HSE06 ΔSCF on r2SCAN+rVV10 geometries predicts that a surface Ti atom (bonded to 5 O, and to N of the adsorbate; 0.7 Å below the adsorbate-free surface's top heavy atom) beside the adsorbed product of the step Hf(NMe2)3* → Hf(NMe2)2* + NMe2* (earlier: Hf(NMe2)4 dissociates at its bond to NMe2) on bare (101) surface of anatase TiO$_2$ (at a coverage of 0.86/nm²) (remark: its lab check passed, but had no case like this; the product may have lower forms; less sure, as electrons probably drifted into a level that the hole pulls down; less sure for a transition metal in a compound) has a core-level Ti 2p3/2 binding-energy shift (relative to the substrate's own line) of -0.58 eV.